Computed values

HSE06 run on interstitial Cu near the interface of amorphous Al2O3 on amorphous InGaZnO4, 1.2 Å into the amorphous InGaZnO4 from interface 1, bonded to 4 O at charge +3, bonded to 3 O at charge +1, Fermi level at the VBM of amorphous InGaZnO4, against fcc Cu (remark: one site in one model; a hybrid's energy for a metal is a doubtful reference; not checked against measurements) finished: formation energy, charge state +2 = -3.89 eV, formation energy, charge state +1 = -1.85 eV
r2SCAN run on Al3Ni2 in P-3m1, #164, Cu dopant on an Al site, lowest of the nonequivalent sites, elemental-reference or zero-vacancy-energy bounds for the rich limits, equilibrium with other compounds disregarded (remark: not checked against measurements) finished: solution energy of Cu under Ni-rich conditions, relative to bulk Cu = 0.36 eV, solution energy of Cu under Al-rich conditions, relative to bulk Cu = 1.43 eV
HSE06 ΔSCF on r2SCAN+rVV10 geometries run on hydroxylated hexagonal La2O3(0001) (10.0 OH/nm²), F atom (bonded to Mo; accepting an H bond from O; one of 4 alike) of intact adsorbed MoF6, adsorbate coverage of 0.83 per nm² (remark: not checked against measurements; one of several forms of this termination; the surface is metastable, as it has a lower form; a bond of the surface opens; a little less sure, as it converged slowly) finished: F 1s binding energy minus that of F bonded to Mo in gaseous MoF6 = -4.57 eV
PBEsol on rescaled r2SCAN geometries run on Ta in Im-3m, interstitial S, most stable site, S next to 6 Ta, S taken from H2S with release of H2 (remark: not checked against measurements) finished: solution energy E_sol excluding zero-point energy = 0.00 eV, energy of dissolution (r2SCAN ZPVE included) = -0.06 eV
HSE06 on r2SCAN geometries run on a-Ga-Zn-O (cation ratio Ga:Zn = 5:1), Ga atom (bonded to 4 O; to 5 O without the defect; 3.89 Å from the defect) at an O vacancy (charge +2; the missing O was bonded to 2 Ga and 1 Zn; nearest metals Ga at 2.1 Å, Ga at 2.5 Å, Zn at 2.6 Å, Ga at 2.9 Å and Ga at 3.3 Å) (remark: such values missed their lab check; a learned potential made the glass; includes a lasting rearrangement of the glass) finished: ⁷¹Ga C_Q = -20.1 MHz
r2SCAN-D4//ωB97X-D3(BJ) run on reactant complex (RC) of the protolysis NbClF4(g) + HCl(g) → NbCl2F3(g) + HF(g), singlet spin state (remark: not checked against measurements) finished: enthalpy relative to the separated reactants at 298 K = -24.2 kJ/mol
transition-state theory on r2SCAN+rVV10 run on hydroxylated α-Al2O3(0001), with 15.3 bridging OH per nm², reaction O-H* + O-B(OH)2* → (O)2B(OH)* + H2O (condensation; following O-H* + BCl3 → O-BCl2* + HCl and then O-BCl2* + H2O → O-BCl(OH)* + HCl and then O-BCl(OH)* + H2O → O-B(OH)2* + HCl; the grafted B is bonded to one O of the surface), 1.37 nm² cell (remark: not checked against measurements) finished: log₁₀ k at 100 °C (barrier crossing, k in s⁻¹) = -10.1, log₁₀ k at 200 °C (barrier crossing, k in s⁻¹) = -5.3, log₁₀ k at 300 °C (barrier crossing, k in s⁻¹) = -2.2, log₁₀ k at 400 °C (barrier crossing, k in s⁻¹) = -0.1
r2SCAN+rVV10 run on isolated Au adatom on Ir(111) under 1.5% biaxial tensile strain finished: nearest-neighbour distance to Ir at the preferred adsorption site = 2.68 Å, adsorption height at the most stable site, measured from the clean surface's topmost atom = 2.13 Å, Bader partial charge at the energetically preferred site = -0.08 e, absolute value of the Hirshfeld-projected spin moment on the adatom, most stable site = 0.00 Bohr magnetons
r2SCAN ΔSCF run on monoclinic HfO2 in P21/c, #14, Ta dopant on a Hf site paired with an In dopant on a Hf site, charge 0, atom: Ta with 7 O at 1.93 to 2.22 Å, part of the defect (remark: such values missed their lab check, which had only other elements; the frozen core may make Ta's shifts 10 to 20% too large) finished: Ta 4f core-level binding energy shift relative to substitutional Ta on the Hf site in charge state +1 = -0.32 eV, initial-state contribution to the Ta 4f core-level shift relative to substitutional Ta on the Hf site in charge state +1 = -0.32 eV, Ta 4f XPS shift due to final-state effects (referenced to tantalum substituting for hafnium in the +1 charge state) = 0.00 eV
ωB97M-V//r2SCAN+rVV10 run on CuBr bulk in F-43m, etch reaction CuBr(s) + pyridine(g) → CuBr(py)(g) (py = pyridine) (remark: only r2SCAN+rVV10 has a lab check's verdict) finished: overall reaction energy per removed atom = 0.52 eV
r2SCAN+rVV10//rev-vdW-DF2 run on reaction Pt(CH3)3Cp(g) + CH3CH2I(g) + 2 H2(g) → Pt(s) + CpH(g) + C2H4(g) + 3 CH4(g) + HI(g) (remark: this method missed its lab check, putting depositions too far uphill) finished: reaction energy without zero-point or thermal corrections = -2.27 eV, Gibbs free energy change at 200 °C for gaseous reactants and products each at 1 bar = -3.48 eV, Gibbs free energy change at 300 °C for gaseous reactants and products each at 1 bar = -3.75 eV, Gibbs free energy change at 400 °C for gaseous reactants and products each at 1 bar = -3.99 eV
rev-vdW-DF2 run on 4H-SiC(0001), with one OH on each top Si atom, ordered monolayer of the silanetriol C6H7F9O3Si (O-H* + R-Si(OH)3 → O-Si(OH)2R* + H2O, R = 1H,1H,2H,2H-perfluorohexyl), 3.05 molecules per nm², 1 per cell (remark: this kind of calculation missed its lab check; on the hexagonally stacked one of this polytype's two terraces; such tilts were far too large; the silanes aren't cross-linked) finished: angle between the chain axis and the surface normal = 34 °